Ba2LaNbO6 [I4/m] by r2SCAN shifted to the HSE06 gap -> photon energy at which the direct absorption coefficient reaches 1 μm⁻¹ 4.85 eV, computed energy difference ΔE (absorption onset minus band gap) 0.28 eV, photon energy at which the direct absorption coefficient reaches 10 μm⁻¹ 5.38 eV, direct absorption coefficient at 589 nm 0.00 per μm, ideal solar conversion efficiency of a 0.5 micron thick PV cell without phonon-assisted absorption 0.0 %
monoclinic S₁₂Si₃Tb₄ [P2₁/c, No. 14] by r2SCAN shifted to the HSE06 gap (remark: 4f levels left out) -> photon energy at which the direct absorption coefficient reaches 1 μm⁻¹ 3.50 eV, computed energy difference ΔE (absorption onset minus band gap) 0.21 eV, photon energy at which the direct absorption coefficient reaches 10 μm⁻¹ 4.19 eV, direct absorption coefficient at 589 nm 0.00 per μm, ideal solar conversion efficiency of a 0.5 micron thick PV cell without phonon-assisted absorption 1.3 %
monoclinic Mn₂O₉P₂Ra [C2, No. 5] by r2SCAN+U shifted to the HSE06 gap -> photon energy at which the direct absorption coefficient reaches 1 μm⁻¹ 3.43 eV, computed energy difference ΔE (absorption onset minus band gap) 0.06 eV, photon energy at which the direct absorption coefficient reaches 10 μm⁻¹ 3.98 eV, direct absorption coefficient at 589 nm 0.00 per μm, ideal solar conversion efficiency of a 0.5 micron thick PV cell without phonon-assisted absorption 1.4 %
Sr6YSc(BO3)6 [R-3] by r2SCAN shifted to the HSE06 gap -> photon energy at which the direct absorption coefficient reaches 1 μm⁻¹ 6.64 eV, computed energy difference ΔE (absorption onset minus band gap) 0.09 eV, photon energy at which the direct absorption coefficient reaches 10 μm⁻¹ 6.81 eV, direct absorption coefficient at 589 nm 0.00 per μm, ideal solar conversion efficiency of a 0.5 micron thick PV cell without phonon-assisted absorption 0.0 %
orthorhombic Cd₂CsF₇Li₂ [Imm2, No. 44] by r2SCAN shifted to the HSE06 gap -> photon energy at which the direct absorption coefficient reaches 1 μm⁻¹ 6.98 eV, computed energy difference ΔE (absorption onset minus band gap) 1.37 eV, photon energy at which the direct absorption coefficient reaches 10 μm⁻¹ 7.51 eV, direct absorption coefficient at 589 nm 0.00 per μm, ideal solar conversion efficiency of a 0.5 micron thick PV cell without phonon-assisted absorption 0.0 %
rhombohedral AlCrGa₂O₆ [R3, No. 146] by r2SCAN+U shifted to the HSE06 gap -> photon energy at which the direct absorption coefficient reaches 1 μm⁻¹ 5.44 eV, computed energy difference ΔE (absorption onset minus band gap) 0.37 eV, photon energy at which the direct absorption coefficient reaches 10 μm⁻¹ 6.47 eV, direct absorption coefficient at 589 nm 0.00 per μm, ideal solar conversion efficiency of a 0.5 micron thick PV cell without phonon-assisted absorption 0.0 %
triclinic C₂KO₆V [P1̄, No. 2] by r2SCAN+U shifted to the HSE06 gap -> photon energy at which the direct absorption coefficient reaches 1 μm⁻¹ 3.43 eV, computed energy difference ΔE (absorption onset minus band gap) 0.21 eV, photon energy at which the direct absorption coefficient reaches 10 μm⁻¹ 4.75 eV, direct absorption coefficient at 589 nm 0.00 per μm, ideal solar conversion efficiency of a 0.5 micron thick PV cell without phonon-assisted absorption 0.9 %
rhombohedral barium selenide [R3m, No. 160] by r2SCAN+rVV10 shifted to the HSE06 gap -> photon energy at which the direct absorption coefficient reaches 1 μm⁻¹ 3.23 eV, computed energy difference ΔE (absorption onset minus band gap) 0.36 eV, photon energy at which the direct absorption coefficient reaches 10 μm⁻¹ 3.47 eV, direct absorption coefficient at 589 nm 0.00 per μm, ideal solar conversion efficiency of a 0.5 micron thick PV cell without phonon-assisted absorption 2.3 %
triclinic C₁₂H₂₀Cl₂CuN₄O₁₂ [P1̄, No. 2] by r2SCAN+rVV10 shifted to the HSE06 gap -> photon energy at which the direct absorption coefficient reaches 1 μm⁻¹ 4.59 eV, computed energy difference ΔE (absorption onset minus band gap) 0.99 eV, photon energy at which the direct absorption coefficient reaches 10 μm⁻¹ 5.19 eV, direct absorption coefficient at 589 nm 0.00 per μm, ideal solar conversion efficiency of a 0.5 micron thick PV cell without phonon-assisted absorption 0.0 %
Cs2NpF6 [P-3m1] by r2SCAN shifted to the HSE06 gap -> photon energy at which the direct absorption coefficient reaches 1 μm⁻¹ 7.55 eV, computed energy difference ΔE (absorption onset minus band gap) 3.38 eV, photon energy at which the direct absorption coefficient reaches 10 μm⁻¹ 7.96 eV, direct absorption coefficient at 589 nm 0.00 per μm, ideal solar conversion efficiency of a 0.5 micron thick PV cell without phonon-assisted absorption 0.0 %
monoclinic Ca₂CuO₆W [P2₁/c, No. 14] by r2SCAN shifted to the HSE06 gap -> photon energy at which the direct absorption coefficient reaches 1 μm⁻¹ 3.37 eV, computed energy difference ΔE (absorption onset minus band gap) 0.50 eV, photon energy at which the direct absorption coefficient reaches 10 μm⁻¹ 3.39 eV, direct absorption coefficient at 589 nm 0.00 per μm, ideal solar conversion efficiency of a 0.5 micron thick PV cell without phonon-assisted absorption 1.4 %
monoclinic As₂InNaO₇ [C2/c, No. 15] by r2SCAN shifted to the HSE06 gap -> photon energy at which the direct absorption coefficient reaches 1 μm⁻¹ 5.07 eV, computed energy difference ΔE (absorption onset minus band gap) 0.44 eV, photon energy at which the direct absorption coefficient reaches 10 μm⁻¹ 5.93 eV, direct absorption coefficient at 589 nm 0.00 per μm, ideal solar conversion efficiency of a 0.5 micron thick PV cell without phonon-assisted absorption 0.0 %
tetragonal Br₅Cl₂Cs₃Mg₂ [I4/mmm, No. 139] by r2SCAN+rVV10 shifted to the HSE06 gap -> photon energy at which the direct absorption coefficient reaches 1 μm⁻¹ 4.91 eV, computed energy difference ΔE (absorption onset minus band gap) 0.28 eV, photon energy at which the direct absorption coefficient reaches 10 μm⁻¹ 6.33 eV, direct absorption coefficient at 589 nm 0.00 per μm, ideal solar conversion efficiency of a 0.5 micron thick PV cell without phonon-assisted absorption 0.0 %
triclinic C₈H₈Cl₂N₄ [P1̄, No. 2] by r2SCAN+rVV10 shifted to the HSE06 gap -> photon energy at which the direct absorption coefficient reaches 1 μm⁻¹ 4.11 eV, computed energy difference ΔE (absorption onset minus band gap) 0.00 eV, photon energy at which the direct absorption coefficient reaches 10 μm⁻¹ 4.18 eV, direct absorption coefficient at 589 nm 0.00 per μm, ideal solar conversion efficiency of a 0.5 micron thick PV cell without phonon-assisted absorption 0.0 %
Ca3Mn2Si3O12 [I41/a] by r2SCAN+U shifted to the HSE06 gap -> photon energy at which the direct absorption coefficient reaches 1 μm⁻¹ 2.99 eV, computed energy difference ΔE (absorption onset minus band gap) 0.01 eV, photon energy at which the direct absorption coefficient reaches 10 μm⁻¹ 4.42 eV, direct absorption coefficient at 589 nm 0.00 per μm, ideal solar conversion efficiency of a 0.5 micron thick PV cell without phonon-assisted absorption 3.0 %
monoclinic Ca₃Fe₂O₈Ti [P2₁, No. 4] by r2SCAN+U shifted to the HSE06 gap -> photon energy at which the direct absorption coefficient reaches 1 μm⁻¹ 3.58 eV, computed energy difference ΔE (absorption onset minus band gap) 0.05 eV, photon energy at which the direct absorption coefficient reaches 10 μm⁻¹ 4.19 eV, direct absorption coefficient at 589 nm 0.00 per μm, ideal solar conversion efficiency of a 0.5 micron thick PV cell without phonon-assisted absorption 0.9 %
B2SO6 [Ibam] by r2SCAN shifted to the HSE06 gap -> photon energy at which the direct absorption coefficient reaches 1 μm⁻¹ 9.33 eV, computed energy difference ΔE (absorption onset minus band gap) 0.56 eV, photon energy at which the direct absorption coefficient reaches 10 μm⁻¹ 9.55 eV, direct absorption coefficient at 589 nm 0.00 per μm, ideal solar conversion efficiency of a 0.5 micron thick PV cell without phonon-assisted absorption 0.0 %
hexagonal Ca₄F₁₄Zn₃ [P6̄2m, No. 189] by r2SCAN shifted to the HSE06 gap -> photon energy at which the direct absorption coefficient reaches 1 μm⁻¹ 8.41 eV, computed energy difference ΔE (absorption onset minus band gap) 0.90 eV, photon energy at which the direct absorption coefficient reaches 10 μm⁻¹ 8.81 eV, direct absorption coefficient at 589 nm 0.00 per μm, ideal solar conversion efficiency of a 0.5 micron thick PV cell without phonon-assisted absorption 0.0 %
orthorhombic FrCdCmSe₃ [Cmcm, No. 63] by r2SCAN+rVV10 shifted to the HSE06 gap -> photon energy at which the direct absorption coefficient reaches 1 μm⁻¹ 2.95 eV, computed energy difference ΔE (absorption onset minus band gap) 0.07 eV, photon energy at which the direct absorption coefficient reaches 10 μm⁻¹ 3.37 eV, direct absorption coefficient at 589 nm 0.00 per μm, ideal solar conversion efficiency of a 0.5 micron thick PV cell without phonon-assisted absorption 5.1 %
orthorhombic O₇SbSc₃ [C222₁, No. 20] by r2SCAN shifted to the HSE06 gap -> photon energy at which the direct absorption coefficient reaches 1 μm⁻¹ 5.73 eV, computed energy difference ΔE (absorption onset minus band gap) 0.51 eV, photon energy at which the direct absorption coefficient reaches 10 μm⁻¹ 6.03 eV, direct absorption coefficient at 589 nm 0.00 per μm, ideal solar conversion efficiency of a 0.5 micron thick PV cell without phonon-assisted absorption 0.0 %
monoclinic C₁₃H₉NO₂ [P2₁, No. 4] by r2SCAN+rVV10 shifted to the HSE06 gap -> photon energy at which the direct absorption coefficient reaches 1 μm⁻¹ 3.16 eV, computed energy difference ΔE (absorption onset minus band gap) 0.01 eV, photon energy at which the direct absorption coefficient reaches 10 μm⁻¹ 3.17 eV, direct absorption coefficient at 589 nm 0.00 per μm, ideal solar conversion efficiency of a 0.5 micron thick PV cell without phonon-assisted absorption 3.1 %
BaEr2CoO5 [Pnma] by r2SCAN+U shifted to the HSE06 gap (remark: 4f levels left out) -> photon energy at which the direct absorption coefficient reaches 1 μm⁻¹ 4.02 eV, computed energy difference ΔE (absorption onset minus band gap) 0.13 eV, photon energy at which the direct absorption coefficient reaches 10 μm⁻¹ 5.30 eV, direct absorption coefficient at 589 nm 0.00 per μm, ideal solar conversion efficiency of a 0.5 micron thick PV cell without phonon-assisted absorption 0.0 %
orthorhombic CrFeMg₁₄O₁₆ [Pmmm, No. 47] by r2SCAN+U shifted to the HSE06 gap -> photon energy at which the direct absorption coefficient reaches 1 μm⁻¹ 2.87 eV, computed energy difference ΔE (absorption onset minus band gap) 0.12 eV, photon energy at which the direct absorption coefficient reaches 10 μm⁻¹ 6.17 eV, direct absorption coefficient at 589 nm 0.00 per μm, ideal solar conversion efficiency of a 0.5 micron thick PV cell without phonon-assisted absorption 2.5 %
monoclinic BiBrCl₄ [C2/c, No. 15] by r2SCAN shifted to the HSE06 gap + SOC -> photon energy at which the direct absorption coefficient reaches 1 μm⁻¹ 3.39 eV, computed energy difference ΔE (absorption onset minus band gap) 0.27 eV, photon energy at which the direct absorption coefficient reaches 10 μm⁻¹ 3.79 eV, direct absorption coefficient at 589 nm 0.00 per μm, ideal solar conversion efficiency of a 0.5 micron thick PV cell without phonon-assisted absorption 2.0 %